O_i near the SiO2/4H-SiC interface, polar (0001) and (000-1) faces, 4.9 Å into the 4H-SiC from interface 2, the C face, (000-1), of 4H-SiC against SiO2, bonded to 1 C + 2 Si at charge +2, bonded to 3 Si at charge -2 by DFT-r2SCAN (remark: one site in one model; shallow levels aren't counted) → stable charge state in the p-type limit (EF at the top of the 4H-SiC valence band) 0.00 e, stable charge state at the CBM of 4H-SiC -2 e